DFT results

Sn2TeS (space group Pmn21), temperature: 900, bands: hse06, doping: 19
functional: Boltzmann transport with scattering in proportion to the density of states (r²SCAN's bands fitted to HSE06's, with spin-orbit coupling)
Seebeck coefficient at 900 K and an electron concentration of 10¹⁹ cm⁻³ (scattering rate proportional to the DOS): -322 μV/K
Seebeck coefficient at 900 K and a hole concentration of 10¹⁹ cm⁻³ (scattering rate proportional to the DOS): 314 μV/K

ScSiTe₃ (space group No. 148), temperature: 900, bands: hse06, doping: 19
functional: Boltzmann transport with scattering in proportion to the density of states (r²SCAN's bands fitted to HSE06's, with spin-orbit coupling)
Seebeck coefficient at 900 K and an electron concentration of 10¹⁹ cm⁻³ (scattering rate proportional to the DOS): -473 μV/K
Seebeck coefficient at 900 K and a hole concentration of 10¹⁹ cm⁻³ (scattering rate proportional to the DOS): 349 μV/K

Na₆LaSb₃ (space group No. 166), temperature: 900, bands: hse06, doping: 19
functional: Boltzmann transport with scattering in proportion to the density of states (r²SCAN's bands fitted to HSE06's, with spin-orbit coupling)
Seebeck coefficient at 900 K and an electron concentration of 10¹⁹ cm⁻³ (scattering rate proportional to the DOS): -441 μV/K
Seebeck coefficient at 900 K and a hole concentration of 10¹⁹ cm⁻³ (scattering rate proportional to the DOS): 402 μV/K

In₃S₂ (space group No. 12), temperature: 900, bands: hse06, doping: 19
functional: Boltzmann transport with scattering in proportion to the density of states (r²SCAN's bands fitted to HSE06's, with spin-orbit coupling)
Seebeck coefficient at 900 K and an electron concentration of 10¹⁹ cm⁻³ (scattering rate proportional to the DOS): -340 μV/K
Seebeck coefficient at 900 K and a hole concentration of 10¹⁹ cm⁻³ (scattering rate proportional to the DOS): 338 μV/K

Au₃NbTe₄ (space group No. 215), temperature: 900, bands: hse06, doping: 19
functional: Boltzmann transport with scattering in proportion to the density of states (r²SCAN's bands fitted to HSE06's, with spin-orbit coupling)
Seebeck coefficient at 900 K and an electron concentration of 10¹⁹ cm⁻³ (scattering rate proportional to the DOS): -606 μV/K
Seebeck coefficient at 900 K and a hole concentration of 10¹⁹ cm⁻³ (scattering rate proportional to the DOS): 302 μV/K

AuInSiTe₄ (space group No. 82), temperature: 900, bands: hse06, doping: 19
functional: Boltzmann transport with scattering in proportion to the density of states (r²SCAN's bands fitted to HSE06's, with spin-orbit coupling)
Seebeck coefficient at 900 K and an electron concentration of 10¹⁹ cm⁻³ (scattering rate proportional to the DOS): -240 μV/K
Seebeck coefficient at 900 K and a hole concentration of 10¹⁹ cm⁻³ (scattering rate proportional to the DOS): 352 μV/K

AgCuB₂Se₄ (space group No. 82), temperature: 900, bands: hse06, doping: 19
functional: Boltzmann transport with scattering in proportion to the density of states (r²SCAN's bands fitted to HSE06's, with spin-orbit coupling)
Seebeck coefficient at 900 K and an electron concentration of 10¹⁹ cm⁻³ (scattering rate proportional to the DOS): -305 μV/K
Seebeck coefficient at 900 K and a hole concentration of 10¹⁹ cm⁻³ (scattering rate proportional to the DOS): 429 μV/K

NaMgSb (space group P4/nmm), temperature: 900, bands: hse06, doping: 19
functional: Boltzmann transport with scattering in proportion to the density of states (r²SCAN's bands fitted to HSE06's, with spin-orbit coupling)
Seebeck coefficient at 900 K and an electron concentration of 10¹⁹ cm⁻³ (scattering rate proportional to the DOS): -397 μV/K
Seebeck coefficient at 900 K and a hole concentration of 10¹⁹ cm⁻³ (scattering rate proportional to the DOS): 351 μV/K

YCuTe₂ (space group No. 156), temperature: 900, bands: hse06, doping: 19
functional: Boltzmann transport with scattering in proportion to the density of states (r²SCAN's bands fitted to HSE06's, without spin-orbit coupling)
Seebeck coefficient at 900 K and an electron concentration of 10¹⁹ cm⁻³ (scattering rate proportional to the DOS): -487 μV/K
Seebeck coefficient at 900 K and a hole concentration of 10¹⁹ cm⁻³ (scattering rate proportional to the DOS): 373 μV/K

Ba3BN3 (space group Cmcm), temperature: 900, bands: hse06, doping: 19
functional: Boltzmann transport with scattering in proportion to the density of states (r²SCAN's bands fitted to HSE06's, with spin-orbit coupling)
Seebeck coefficient at 900 K and an electron concentration of 10¹⁹ cm⁻³ (scattering rate proportional to the DOS): -399 μV/K
Seebeck coefficient at 900 K and a hole concentration of 10¹⁹ cm⁻³ (scattering rate proportional to the DOS): 484 μV/K

Ag₂PdO₃ (space group No. 155), temperature: 900, bands: hse06, doping: 19
functional: Boltzmann transport with scattering in proportion to the density of states (r²SCAN's bands fitted to HSE06's, with spin-orbit coupling)
Seebeck coefficient at 900 K and an electron concentration of 10¹⁹ cm⁻³ (scattering rate proportional to the DOS): -544 μV/K
Seebeck coefficient at 900 K and a hole concentration of 10¹⁹ cm⁻³ (scattering rate proportional to the DOS): 640 μV/K

Li₃Sr₂NbP₄ (space group No. 164), temperature: 900, bands: hse06, doping: 19
functional: Boltzmann transport with scattering in proportion to the density of states (r²SCAN's bands fitted to HSE06's, with spin-orbit coupling)
Seebeck coefficient at 900 K and an electron concentration of 10¹⁹ cm⁻³ (scattering rate proportional to the DOS): -280 μV/K
Seebeck coefficient at 900 K and a hole concentration of 10¹⁹ cm⁻³ (scattering rate proportional to the DOS): 361 μV/K

CdAs₂ (space group No. 98), temperature: 900, bands: hse06, doping: 19
functional: Boltzmann transport with scattering in proportion to the density of states (r²SCAN's bands fitted to HSE06's, with spin-orbit coupling)
Seebeck coefficient at 900 K and an electron concentration of 10¹⁹ cm⁻³ (scattering rate proportional to the DOS): -253 μV/K
Seebeck coefficient at 900 K and a hole concentration of 10¹⁹ cm⁻³ (scattering rate proportional to the DOS): 358 μV/K